Ti3Bi intermetallic (I4/mcm) by DFT (r2SCAN) -> a 10.75 Å, unit cell dimension c 5.310 Å, ρ 7.634 g/cm^3, avg. NN distance rNN 2.732 Å, closest atom–atom distance 2.655 Å
ZnInGeAs3 (Cm), gallium replacing zinc (Ga_Zn), substitution level 1/6 by DFT (r2SCAN) -> a 13.55 Å, cell parameter along the b axis 4.160 Å, unit cell dimension c 5.791 Å, average nearest-neighbor distance at the 4-coordinate dopant site 2.478 Å, relative change in mean atomic volume 0.583 %